Within r²SCAN+U shifted to the HSE06 gap, tetragonal Mn2CaSr3O8 (No. 99) is found to have a RI (long-wavelength limit) of 2.21, a high-frequency relative permittivity of 4.89, a refractive index at a wavelength of 589 nm of 2.36, a birefringence Δn at long wavelengths of 0.008, a Δn at 589 nm of 0.047 and an optical absorption edge at 1 μm⁻¹ (direct transitions only) of 2.61 eV.
Within r²SCAN+rVV10 shifted to the HSE06 gap, orthorhombic Au2CaGeSe4 (No. 23) is found to have a RI (long-wavelength limit) of 2.73, a high-frequency relative permittivity of 7.44, a refractive index at a wavelength of 589 nm of 3.02, a birefringence Δn at long wavelengths of 0.247, a Δn at 589 nm of 0.309 and an optical absorption edge at 1 μm⁻¹ (direct transitions only) of 2.49 eV.
Within r²SCAN+rVV10 shifted to the HSE06 gap, tetragonal Al2Te5 (No. 87) is found to have a RI (long-wavelength limit) of 3.40, a high-frequency relative permittivity of 11.6, a refractive index at a wavelength of 589 nm of 4.94, a birefringence Δn at long wavelengths of 0.877, a Δn at 589 nm of 2.504 and an optical absorption edge at 1 μm⁻¹ (direct transitions only) of 2.01 eV.
Within r²SCAN+rVV10 shifted to the HSE06 gap, CaPb2S3 (Immm) is found to have a RI (long-wavelength limit) of 3.03, a high-frequency relative permittivity of 9.17, a refractive index at a wavelength of 589 nm of 3.60, a birefringence Δn at long wavelengths of 0.260, a Δn at 589 nm of 0.749 and an optical absorption edge at 1 μm⁻¹ (direct transitions only) of 2.04 eV.